perovskite SrTiO3 with 7 Sr replaced by Ba in a supercell of 8 formula units, one SQS supercell relaxed to zero stress, R3m symmetry, apc ≤ bpc ≤ cpc, monodomain, fixed-strain response at T = 0 K / LDA (remark: the same calculation in r2SCAN+rVV10 missed its lab check; the cell is polar, so this may be a frozen ferroelectric's response; omits the quantum motion that keeps real SrTiO3 non-polar) / mean static permittivity 112 / static permittivity along a 112 / static permittivity along b 112 / static permittivity along c 112
ZnInGaO4 (IGZO) (R3m), vanadium replacing Ga, ordered host, 1×10²⁰ defects per cm³ in charge state +2, excluding free-carrier scattering / r2SCAN + T-matrix and Boltzmann transport (remark: this method missed its lab check on dopants that give free carriers; the real, disordered material conducts heat much less well) / mean phonon-defect scattering rate from the mass change alone (0.5 THz) 0.00041 ns⁻¹ / mean phonon-defect scattering rate from the mass change alone (1 THz) 0.0063 ns⁻¹ / mean phonon-defect scattering rate from the mass change alone (1.5 THz) 0.033 ns⁻¹ / mean phonon-defect scattering rate from the mass change alone (2 THz) 0.098 ns⁻¹ / mean phonon-defect scattering rate from the mass change alone (3 THz) 0.19 ns⁻¹ / mean phonon-defect scattering rate from the mass change alone (4 THz) 0.91 ns⁻¹